the gas-phase reaction Ba(allyl)2 → Ba(allyl) + allyl was studied in CCSD(T)//PBE0-D3(BJ) (remark: not checked against measurements; the program warned about an electronic state), where its ΔH_diss(298 K) of the bond equals 231.9 kJ/mol.
cubic silicon [Fd-3m, no. 227] (stretched along [100] with all other stress components relaxed to a constant 8 GPa hydrostatic pressure, stress and strain in excess of their hydrostatic values) was studied in r²SCAN, where its transverse strain along [010] at 15% tensile strain equals -3.8 %, its transverse strain along [010] at 17.5% tensile strain equals -4.3 % and its transverse strain along [010] at 20% tensile strain equals -4.7 %.
the gas-phase dissociative electron attachment e⁻ + ZrCl(NMe2)2 → Zr(NMe2)2⁻ + Cl was studied in PBE0-D3(BJ)//ωB97X-D3(BJ) (remark: not checked against measurements), where its thermochemical onset at 0 K equals 5.14 eV.
the [Ge(H2SiO4)(OH)4]²⁻ anion in water (trigonal bipyramidal, singlet, ligand bound by 1 O, protonated at O ×2; ligand, in any protonation state: silicate) was studied in ωB97M-V/SMD//B3LYP-D4 with no outer waters, where its ε_HOMO equals -9.372 eV, its energy of the lowest unoccupied molecular orbital (which may be diffuse) equals 0.717 eV, its continuum-model energy of solvation equals -859.5 kJ/mol and its dipole moment μ about the centre of mass equals 4.96 D.